DFT results

Formula & Symmetry & Theory & max. atomic moment [Bohr magnetons] & Magnetic polarization J [T] & Energy gain of the FM state over the most stable alternative spin configuration [meV per magnetic atom] \\
\hline
K$_{2}$MnBr$_{6}$ & P4/mnc & r2SCAN+rVV10 & 3.17 & 0.00 & -3 \\